Calculated properties

Compound; System; Functional; Remark; Energy of the molecule beside the bond before it reacts (relative to the free gas and the empty glass) [eV]
amorphous phase of ZnSnO3; reaction Zn-O + H2O → Zn-OH + H-O of one molecule with one Zn-O bond, at one 1.98 Å bond picked for a low product, with the attacked Zn bonded to 5 O, and the leaving O to 2 Zn and 2 Sn at angles of 94°, 102° and 108° to the bond; rev-vdW-DF2 on r²SCAN+rVV10 geometries; "not checked against measurements; a learned potential made the glass; the search is unsure in glasses with a metal"; -0.43
silicon oxycarbide (amorphous, 9 at% C, 0 at% H, model formula Si42C10O64); reaction Si-C + HBr → Si-Br + H-C of one molecule with one Si-C bond, r(Si–C) = 1.97 Å, one bond selected for low E_TS, attacked Si CN = 2 (O) + 2 (C), leaving C CN = 4 (Si), θ(Si–C–Si) = 84°/104°/129° to this bond; r²SCAN+rVV10; "not checked against measurements; the glass is a bond-switching model"; -0.27
OSG network (SiCOH) of composition Si22C22O33H66 with as many CH3 groups as silicon atoms; reaction Si-O + H2S → Si-SH + H-O of one molecule with one Si-O bond, one site picked for a low-lying TS, d(Si–O) = 1.64 Å, ∠Si–O–Si = 127°, attacked Si bound to 3 O + 1 C, leaving O to 2 Si; PBE0-D3(BJ) on r²SCAN+rVV10 geometries; "not checked against measurements; the glass is a bond-switching model"; -0.47
amorphous GeSe2; reaction Se-Se + H2 → Se-H + H-Se of one molecule with one Se-Se bond, at one 2.34 Å bond picked as typical, with the attacked Se bonded to 1 Se and 1 Ge, and the leaving Se to 1 Se and 1 Ge at an angle of 102° to the bond; r²SCAN+rVV10; "not checked against measurements; a learned potential made the glass"; 0.12
amorphous phase of Si2N2O; reaction Si-N + H2S → Si-SH + H-N of one molecule with one Si-N bond, attack at Si bearing 3 N and 1 O, one 1.69 Å bond chosen as representative, leaving N attached to 3 Si with its other bonds 121° and 139° from it; PBE0-D3(BJ) on r²SCAN+rVV10 geometries; "not checked against measurements; a learned potential made the glass; other bonds change too"; 2.45
amorphous phase of Zr2Al2O7; reaction Al-O + H2 → Al-H + H-O of one molecule with one Al-O bond, for a representative 1.73 Å bond between the Al under attack (bound to 4 O) and the leaving-group O (bound to 2 Al and 1 Zr, at 117° and 130° to the bond); r²SCAN+rVV10; "not checked against measurements; a learned potential made the glass; other bonds change too; the search is unsure in glasses with a metal"; 1.28
amorphous phase of GeSe; reaction Ge-Se + HF → Ge-F + H-Se of one molecule with one Ge-Se bond, single site selected for low E_TS, d(Ge–Se) = 2.37 Å, θ(Ge–Se–Ge) = 113°, attacked Ge bonded to 2 Se + 2 Ge, leaving Se to 2 Ge; r²SCAN on r²SCAN+rVV10 geometries; "not checked against measurements; a learned potential made the glass"; -0.23
hydrogenated amorphous silicon carbonitride (SiCN:H) with 21% H (modelled as Si46N32C26H28); reaction Si-C + H2 → Si-H + H-C of one molecule with one Si-C bond, at one 1.91 Å bond picked as typical, with the attacked Si bonded to 2 N and 2 C, and the leaving C to 1 H and 3 Si at angles of 97°, 112° and 127° to the bond; r²SCAN+rVV10; "not checked against measurements; the glass is a bond-switching model; this glass's gap and easiest reactions may be those of defects"; -0.06
amorphous phase of Zn2SiO4; reaction Si-O + H2 → Si-H + H-O of one molecule with one Si-O bond, for cleavage of one typical 1.68 Å bond between the Si under attack (bound to 4 O) and the departing O (bound to 1 Si and 3 Zn, at 87°, 108° and 108° to that bond); rev-vdW-DF2 on r²SCAN+rVV10 geometries; "not checked against measurements; a learned potential made the glass; the search is unsure in glasses with a metal"; 0.17
a-SiC:H with 42 at.% H (modeled as Si40C44H60); reaction Si-H + HBr → Si-Br + H2 of one molecule with one Si-H bond, at one Si–H bond of length 1.5 Å chosen for a low saddle-point energy, with nearest neighbours 1 H and 3 C for the attacked atom and 1 Si for the leaving atom; rev-vdW-DF2 on r²SCAN+rVV10 geometries; "not checked against measurements; the glass is a bond-switching model"; -0.27
amorphous carbon-doped silicon oxide (SiCOH) with a methyl/Si molar ratio of one third (represented by Si30C10O55H30); reaction Si-CH3 + HBr → Si-Br + CH4 of one molecule with one Si-CH3 bond, one bond chosen as representative, 1.83 Å long, coordination 3 O + 1 C at the attacked Si and 3 H + 1 Si at the leaving C, angles to the bond at that C 110°, 110°, 112°; r²SCAN on r²SCAN+rVV10 geometries; "not checked against measurements; the glass is a bond-switching model"; 0.35
borophosphosilicate glass with three B and two P to 14 Si (modelled as Si28B6P4O75); reaction Si-O + HCl → Si-Cl + H-O of one molecule with one Si-O bond, at one 1.6 Å bond picked for a low product, with the attacked Si bonded to 4 O, and the leaving O to 1 B and 1 Si at an angle of 140° to the bond; PBE0-D3(BJ) on r²SCAN+rVV10 geometries; "not checked against measurements; the glass is a bond-switching model"; -0.38